Computed values

model 2 of the a-SiO₂/a-InGaZnO₄ interface with a nearby O vacancy and added N, 0.5 Å into the amorphous InGaZnO4 from interface 1
functional: HISS
remark: one site in one model; the passivant doesn't stay bonded at the defect; includes a wider rearrangement of the stack; an unsure charge correction; the same calculation in HSE06 missed its lab check
Et − Ev (+5/+4), a-InGaZnO₄: 1.07 eV